First-principles data

Within DFT (r2SCAN), MgPdO3 (space group R-3, rhombohedral) is found to have a heat of formation of -1.55 eV atom⁻¹.
HgZn4Se3Te2 (space group R3m, rhombohedral) was studied in N12, where its heat of formation equals -0.44 eV atom⁻¹.
Within rev-vdW-DF2, BaIn2TeSe3 (space group C2, monoclinic) (remark: doubtful: it includes the strain energy of another functional's geometry) is found to have a heat of formation of -0.92 eV atom⁻¹.
Within PET-OMat-S (machine-learned potential), sodium trisulfide (space group Fdd2, orthorhombic) is found to have a heat of formation of -0.67 eV atom⁻¹. Experiment gives Na2S3 (phase not stated) a formation enthalpy of -103.4 kcal/mol, or -0.8968 eV/atom (298 K).
Within hybrid DFT (HSE06), La2Ag2SiZn (space group P3m1, trigonal) (remark: doubtful: it includes the strain energy of another functional's geometry) is found to have a heat of formation of -0.43 eV atom⁻¹.
Within r²SCAN+SOC, ZrNb3C2N2 (space group P3m1) is found to have a heat of formation of -0.81 eV atom⁻¹.
InZn (space group Fd-3m, cubic) was studied in TM, where its heat of formation equals 0.21 eV atom⁻¹.
Within DFT (r2SCAN), PbBiF5 (space group C2/c, monoclinic) is found to have a heat of formation of -2.49 eV atom⁻¹.
LiCd2InSe2S2 (space group Fmm2, orthorhombic) was studied in PET-OMat-S+D3(BJ) (machine-learned potential), where its heat of formation equals -0.78 eV atom⁻¹.
Ge2BiGaTe5 (space group Cm) was studied in DFT (r2SCAN), where its heat of formation equals -0.10 eV atom⁻¹.
TiMo3S6Te2 (space group P3m1, trigonal) was studied in DFT-LDA (remark: doubtful: it includes the strain energy of another functional's geometry), where its heat of formation equals -0.91 eV atom⁻¹.
Within LAK, Ga2B2NAs3 (space group Cm, monoclinic) (remark: doubtful: it includes the strain energy of another functional's geometry) is found to have a heat of formation of 0.10 eV atom⁻¹.
KInTe2 (space group I-4m2, tetragonal) was studied in PET-OMat-S (machine-learned potential), where its heat of formation equals -0.67 eV atom⁻¹.
Within DFT-LDA, In5GaAl2O12 (space group P1, triclinic) (remark: doubtful: it includes the strain energy of another functional's geometry) is found to have a heat of formation of -2.21 eV atom⁻¹.
Within DFT (r2SCAN), Fr2Au6Se3S (space group Cm, monoclinic) is found to have a heat of formation of -0.53 eV atom⁻¹.
Within rVV10, Mg2PbSiP4 (space group I-4) (remark: doubtful: it includes the strain energy of another functional's geometry) is found to have a heat of formation of -0.28 eV atom⁻¹.